DFT results

Compound & Symmetry & System & experiment & Functional & Remark & Result \\
\hline
VLi$_2$O$_2$N & C222$_1$ & - & - & r2SCAN+rVV10 & - & total magnetic moment per atom 0.00 μB per atom \\
AgNaSe & P4/nmm & - & - & r2SCAN & without LO-TO splitting & ω$_{max}$(Γ) 171 cm^-1 \\
tetragonal BaSm2PdO5 & No. 127 & temperature: 300 & - & r2SCAN & - & r2SCAN-BTE phonon thermal conductivity at room temperature, maximised over all directions 3.63 W/m·K; isotopically pure average lattice thermal conductivity at room temperature (r2SCAN, BTE) 3.27 W/m·K; four-phonon scattering rate of heat-carrying phonons normalized to their total rate at room temperature (Boltzmann equation, r2SCAN functional) 10 %; mean free path above which phonons carry half of the heat at room temperature (Boltzmann transport, r²SCAN) 11.5 nm \\
Ba4Cd2SbAs3 & Cm & - & - & HSE06 & - & computed VBM–CBM gap 1.08 eV \\
InCd$_2$Li$_2$ & R3m & - & - & PBEsol & - & K$_0$ 43 GPa \\
NbO$_2$I & Pnma & - & - & r2SCAN+rVV10, averaged at 300 K & - & direction-averaged hole mass 0.94 m₀ \\
AuPtBa$_2$Sb$_2$ & P$\bar{6}$m2 & - & - & isotropic Eliashberg theory in PBEsol & - & superconducting T$_c$ within the isotropic approximation to Eliashberg theory 0.1 K \\
Be$_2$Rb$_2$O$_3$ & C2/c & - & - & HSE06 & - & computed VBM–CBM gap 4.62 eV \\
BiHgHf & P4/nmm & - & - & PBEsol with the coupling to phonons & - & electronic specific heat coefficient γ 3.26 mJ/(mol K²) \\
FeMgK$_2$F$_6$ & Immm & - & - & r2SCAN+U & - & volumetric mass density 3.40 g/cc; decomposition energy (negative if stable) 3 meV atom⁻¹ \\
rutile (titania) & - & - & size of the birefringence = 0.287 (rutile, at 589 nm), refractive index = 2.9 (rutile, larger of the two principal indices) & r2SCAN with independent particles and G0W0's gap, at long wavelengths & - & static birefringence Δn (IPA) 0.185; n(0) (IPA) 2.45 \\
Ba$_2$SiAs$_4$ & I$\bar{4}$2d & - & - & r2SCAN & - & ΔE$_f$ -0.91 eV per atom \\
In$_9$Ir$_2$Cs & P6/mmm & - & - & r2SCAN & - & bulk resistivity at room temperature 24.7 μΩ cm \\
Pd2TiTe2 & P-4m2 & - & - & PBEsol & - & volumetric mass density 7.51 g/cc \\
Rb2CaCl4 & I4/mmm & - & - & r2SCAN+rVV10 & without LO-TO splitting & ω$_{max}$(Γ) 322 cm^-1 \\
LiNaS & P4/nmm & - & - & r2SCAN & - & ε$_∞$ (r2SCAN) 3.61 \\